Calculated properties

RPBE//r²SCAN+rVV10 gives the reaction Si-H* + Sn(iPr)(NMe2)3 → Si-Sn(iPr)(NMe2)2* + HNMe2 (ligand exchange on a hydrogen-ended surface) on Si(100)-2×1 fully terminated by H–Si–Si–H dimers (1.18 nm² cell) (remark: not checked against measurements; includes a rearrangement after desorption) an E<sub>des</sub> of the gas-phase product of -1.26 eV.
LAK on r²SCAN geometries predicts that an O atom (bonded to 1 In, 1 Ga and 2 Zn; 2.76 Å from the defect) at two interstitial H from a split H2 (charge 0; as one H on metal and a hydroxyl; the metals nearest to either H are Zn at 1.6 Å, Zn at 2.5 Å, In at 2.6 Å, In at 2.6 Å and In at 2.8 Å) in a-InGaZnO (In:Ga:Zn = 1:1:2) (remark: such values missed their lab check; a learned potential made the glass) has an oxygen-17 quadrupolar coupling C_Q of -2.64 MHz.
r²SCAN on HSE06 geometries gives gallium at the hafnium position complexed with carbon at the oxygen position in hafnium zirconate (Pc) (polar orthorhombic phase, Hf and Zr in alternate (001) planes, charge 0, spin 1/2, on the O site with 2 Hf and 1 Zr at a mean 2.11 Å, about C1 symmetry, nucleus: Ga with 3 O at 1.83 to 1.97 Å and 1 C at 1.90 Å, part of the defect, 1.9 Å from the atom with the most spin) (remark: this charge is never the stable one; the isotropic part lacks core polarization; in a test radical the isotropic part was over 25% off the all-electron value) an A<sub>iso</sub>(⁶⁹Ga) of -240 MHz and a b(⁶⁹Ga) (axial hf term, A∥ = a + 2b) of 7.83 MHz.
r2SCAN meta-GGA gives hydrogen in an interstitial position complexed with carbon at the arsenic position in cubic boron monoarsenide (F-43m) (charge 0, C3v symmetry, atom: the defect's H, with 1 C and 1 B as neighbours) an ω<sub>E</sub> (stiffest axis, all other atoms clamped) of 1826 cm⁻¹, a middle principal Einstein frequency of the atom with the rest of the lattice held fixed of 771 cm⁻¹ and an Einstein-oscillator wavenumber ν̃_E for one atom vibrating along its axis of smallest force constant in an otherwise rigid lattice of 768 cm⁻¹.
HSE06 ΔSCF on r²SCAN+rVV10 geometries gives a surface O atom (bonded to 2 Hf, and to Mo of the adsorbate; 0.3 Å below the adsorbate-free surface's top heavy atom) beside intact adsorbed MoF6 on fluorinated monoclinic HfO<sub>2</sub>(001) with 7.6 × 10¹⁴ bridging F atoms/cm² (coverage 0.95 per nm²) (remark: its lab check passed, but had no case like this; one of several forms of this termination; the surface is metastable, as it has a lower form; partly dissociated, with a bond stretched by over 18%; at best metastable, as a reacted form is lower) an O 1s binding energy (referenced to the vacuum level of the adsorbate-free surface, calibrated to one measured line) of 538.08 eV and an O 1s CLS relative to the substrate component of 1.60 eV.
PBEsol at r²SCAN's lattice predicts that C on N's site next to a vacancy of N in wurtzite AlN (P63mc) (charge 0, Cs symmetry, atom: the defect's C, with 4 Al as neighbours) has an ω<sub>E</sub> (stiffest axis, all other atoms clamped) of 789 cm⁻¹.
HSE06 at r²SCAN's lattice gives titanium at the silicon position complexed with a carbon-on-silicon antisite in 4H-carborundum (4H polytype, charge -1, C1 symmetry, local vibrational mode: the highest of 5, mostly of atoms other than the defect's C, in a phonon gap) (remark: its lab check passed, but had no case like this) a harmonic frequency calculated in the 96-atom host supercell with one k-point of 718 cm⁻¹.
a mean-field microkinetic model on rev-vdW-DF2 (worse than guessing on published processes) predicts that thermal ALD of Ni on Ni(111) using Ni(dmap)2 followed by B<sub>2</sub>H<sub>6</sub> (doses: 10 Pa for 2 s then 100 Pa for 10 s, with 5 s purges, dmap: 1-dimethylamino-2-propoxide) (remark: this model missed its lab check; may miss an oxide, with no Hubbard U; the model has no sink for the precursor's carbon, so any that stays limits growth; saturation is unsure, as dense layers rebuild the surface; no growth of Ni, with solid B2O3 favoured; that may be false, as this functional puts deposition too far uphill) has a net GPC (Ni, 100 °C) of 0.00 atoms/nm².
r²SCAN+rVV10 gives a parallel bilayer of GaSe-type AlTe midway between AbbA BccB and AbbA CaaC stacking (sites lettered from the bottom, anions in capitals) (remark: not checked against measurements) a relative energy with respect to AbbA BccB stacking of 15.94 meV per unit cell and an interlayer spacing d (between the facing atomic planes) of 3.751 Å.
HSE06 hybrid DFT predicts that a Ge vacancy near the SiO<sub>2</sub>/Si<sub>0.75</sub>Ge<sub>0.25</sub>(110) interface (Si<sub>0.75</sub>Ge<sub>0.25</sub> strained to Si) (6.5 Å into the Si0.75Ge0.25 from interface 2, at a site bonded to 1 Ge + 3 Si) (remark: one site in one model; includes a wider rearrangement of the stack; this method missed its lab check) has an E<sub>T</sub>,vert(0→-1) − E<sub>V</sub>(Si<sub>0.75</sub>Ge<sub>0.25</sub>) of 0.70 eV, a reorganization energy in the final charge state, q = 0 → -1 of 0.20 eV, an E<sub>T</sub>,vert(-1→0) − E<sub>V</sub>(Si<sub>0.75</sub>Ge<sub>0.25</sub>) of 0.31 eV, a reorganization energy in the final charge state, q = -1 → 0 of 0.20 eV and a ΔQ between the relaxed geometries of charge states 0 and -1 of 3.9 amu^½ Å.
HSE06 ΔSCF on r²SCAN geometries gives an In atom (with a share of the trapped electrons; neighbours O at 2.17, 2.17, 2.21 and 2.22 Å; nearest metal In at 2.96 Å; 1.8 Å from the defect) at an O vacancy holding one H (charge -1; as H on metal; the missing O was bonded to 3 In; nearest metals In at 1.8 Å, In at 2.2 Å, In at 2.2 Å, In at 2.9 Å and In at 3.6 Å) in amorphous In-Ga-Zn oxide (In:Ga:Zn = 10:1:1) (remark: not checked against measurements; a learned potential made the glass; it may ionize in a larger cell; metals trap two of the electrons, and in HSE06 such forms are almost never as stable as charge +1; without the cell's charged background, about 0.2 eV higher per unit of positive charge) an In 3d XPS binding energy shift vs. the mean over In atoms in the defect-free film of -0.90 eV.
r2SCAN meta-GGA gives germanium at a substitutional site complexed with boron at a substitutional site in carbon (Fd-3m) (in its lowest form at each charge) a relaxation volume in charge state 0 of 12.4 Å3, a strain derivative of the formation energy in charge state 0 under tensile biaxial strain in the (001) plane of -621 meV/%, a minimum ∂E<sub>form</sub>/∂ε over orientations, uniaxial tension along [110] with lateral relaxation, charge state 0 of -344 meV/% and a dE_f/dε for uniaxial stress ∥ [110] (ε > 0 in tension, q = 0, max. over orientations) of -268 meV/%.